Simulation summary

- gas-phase dissociative ionization e⁻ + SnMe(OH)2 → Sn(OH)2 + CH3⁺ + 2 e⁻: PBE0-D3(BJ)//ωB97X-D3(BJ) (remark: not checked against measurements) thermochemical threshold energy at 0 K 10.82 eV
- MoF5 on Si-terminated tetragonal MoSi2(112) with 9.7 preadsorbed F atoms per nm², simulation cell of 1.24 nm² in the surface plane: rev-vdW-DF2 (remark: this method missed its lab check on clean surfaces; the surface itself rearranges; the layer rearranges into a higher form than its reference, and a lower one may exist; an adsorbed state may be short-lived; it may split as it lands; may include a further rebuilding of the surface) adsorption energy (negative if bound) -0.61 eV, change in adsorption energy from the clean surface (positive if weaker) 2.14 eV